- IrGa2 [Fm-3m]: optB88-vdW (remark: without LO-TO splitting) highest zone-center phonon frequency 168 cm⁻¹
- La<sub>2</sub>C [P4/mmm, No. 123]: SevenNet-0 (machine-learned potential) formation energy 0.02 eV per atom
- Cd<sub>2</sub>HgSSe<sub>2</sub> [P3m1, No. 156]: LDA formation energy -0.45 eV per atom
- CaMg5As4 [P-3m1], -4.5% biaxial strain in the (10-10) plane: HSE06 calculated smallest direct gap 1.963 eV, energy relative to the unstrained cell 31.26 meV/atom, mean in-plane stress, positive in tension -5.340 GPa
- akimotoite (MgSiO3) [R-3]: HSE06+BSE refractive index at 589 nm with excitons 1.790 [experiment: MgSiO3 (clinoenstatite): refractive index = 1.66 (at 589 nm, single value)]
- K<sub>2</sub>CsOI [P4/mmm, No. 123]: r2SCAN lowest optical phonon at the zone centre (negative if imaginary) 28.02 cm⁻¹
- AgPbInS<sub>3</sub> [Cm, No. 8]: PBEsol (remark: without LO-TO splitting) highest zone-center phonon frequency 303 cm⁻¹
- BeZnSeTe [Pmm2, No. 25], +2.4% uniaxial strain along [001]: WC calculated band gap 1.30 eV
- LuCu4In [F-43m], +2.4% biaxial strain in the (001) plane: PET-MAD-S 1.6 (machine-learned potential) (remark: without LO-TO splitting) highest zone-center phonon frequency 269 cm⁻¹
- L12 NbZn<sub>3</sub>: SCAN density of states within about 0.2 eV of the Fermi level 0.320 states/eV per atom, mean Fermi velocity 5.821 10⁵ m/s
- La3Zn3SiGe2 [R32]: r2SCAN density 6.302 g/cm³, mean distance to the nearest neighbour 2.718 Å, lattice constant a 7.358 Å, lattice constant c 13.26 Å, mean distance from Si to its 3 nearest neighbours 2.415 Å, mean distance from Ge to its 3 nearest neighbours 2.472 Å
- Cu<sub>2</sub>OSe [I-42d, No. 122]: r2SCAN lowest optical phonon at the zone centre (negative if imaginary) 27.36 cm⁻¹
- NbTi<sub>2</sub>Ru<sub>3</sub> [P4/mmm, No. 123]: r2SCAN (remark: without LO-TO splitting) highest zone-center phonon frequency 328 cm⁻¹
- RuRhPtAl<sub>3</sub> [Amm2, No. 38]: PBEsol density of states within about 0.2 eV of the Fermi level 0.218 states/eV per atom, shear modulus (Hill average) 111.8 GPa, Young's modulus (Hill average) 286.0 GPa, Poisson's ratio (Hill average) 0.279, longitudinal speed of sound in a polycrystal 6.065 km/s, transverse speed of sound in a polycrystal 3.361 km/s
- CsNdO2 [R-3m], at 2 GPa: PBEsol net magnetic moment 0.75 μB per atom
- LaZrZn<sub>6</sub> [P-6m2, No. 187]: r2SCAN volume 18.3 Å³ per atom
- HgZn<sub>5</sub>Se<sub>6</sub> [P3m1, No. 156]: PBEsol (remark: doubtful: the gap is so narrow that the bands may be inverted) hole mass (harmonic mean over directions) 0.186 m_e
- TaMo2W3 [P4/mmm]: HSE06 formation energy -0.08 eV per atom
- InAl<sub>3</sub>SbAs<sub>3</sub> [P3m1, No. 156]: r2SCAN mean electron effective mass 0.12 electron masses
- TaTi<sub>3</sub>Ge<sub>2</sub> [I4mm, No. 107]: HSE06 formation energy -0.57 eV per atom
- CdI2-type stannic selenide, +3% shear strain between [11-20] and [1-100]: r2SCAN+D3(BJ) (remark: without LO-TO splitting) highest zone-center phonon frequency 251 cm⁻¹
- HfAuGa [F-43m, No. 216]: PET-OMAD-S (machine-learned potential) longitudinal speed of sound in a polycrystal 4.070 km/s, transverse speed of sound in a polycrystal 2.081 km/s, elastic Debye temperature 256.6 K
- ordered AlP<sub>0.75</sub>As<sub>0.25</sub> [P-4m2, No. 115], +1.6% uniaxial strain along [100]: PBEsol energy relative to the unstrained cell 1.901 meV/atom, uniaxial stress, positive in tension 1.822 GPa
- Mg<sub>3</sub>ZnSTe<sub>3</sub> [R3m, No. 160]: PBEsol static dielectric constant 8.9
- NbCo<sub>3</sub>Al<sub>2</sub> [P4/mmm, No. 123]: r2SCAN lowest optical phonon at the zone centre (negative if imaginary) 139.1 cm⁻¹
- MgMo2O4 [Fd-3m], at 6 GPa: PET-OMAD-S (machine-learned potential) volume 10.6 Å³ per atom
- In<sub>5</sub>Ga<sub>2</sub>Sb<sub>7</sub> [I-4m2, No. 119]: LDA (remark: doubtful: it includes the strain energy of another functional's geometry) formation energy -0.07 eV per atom
- stannite copper cadmium tin sulphide: r2SCAN elastic constant C33 90.56 GPa, elastic constant C44 34.47 GPa, Poisson's ratio (Hill average) 0.342, longitudinal speed of sound in a polycrystal 4.723 km/s, transverse speed of sound in a polycrystal 2.314 km/s, elastic Debye temperature 279.5 K
- titanium digermanide [P6<sub>2</sub>22, No. 180]: r2SCAN lowest optical phonon at the zone centre (negative if imaginary) 106.5 cm⁻¹
- BAl<sub>5</sub>N<sub>4</sub>P<sub>2</sub> [P3m1, No. 156]: r2SCAN+D4 density of states within about 0.4 eV of the Fermi level 0.057 states/eV per atom
- Sr<sub>2</sub>AuP [R-3m, No. 166]: PET-OMat-S (machine-learned potential) shear modulus (Hill average) 19.43 GPa, Young's modulus (Hill average) 47.88 GPa, elastic constant C11 58.81 GPa, elastic constant C12 18.63 GPa, elastic constant C13 19.11 GPa, elastic constant C33 40.60 GPa
- ZrNbMo [P3m1, No. 156]: r2SCAN formation energy 0.02 eV per atom